When the (120) facet of Nb<sub>2</sub>O<sub>6</sub>Pb (No. 38) is calculated with r²SCAN+rVV10, the surface energy is 1.09 J m⁻².
When the (001) surface of CaLaAgSe2S (Cmcm) is calculated with DFT (r2SCAN), the surface energy is 0.60 J m⁻².